Calculated properties

| Compound | Symmetry | Case | Theory | Result |
|---|---|---|---|---|
| Cd3Y3AgCuZn | P-6 | - | DFT (r2SCAN) | electronic density of states near the Fermi level (within about 0.2 eV) 0.681 states/eV per atom |
| CaCrRh₂ | P4/mmm, tetragonal | external pressure of 6 GPa | hybrid DFT (HSE06) | electronic density of states near the Fermi level (within about 0.2 eV) 0.452 states/eV per atom; degree of spin polarisation around EF 33.90 %; maximum local spin moment 2.977 Bohr magnetons |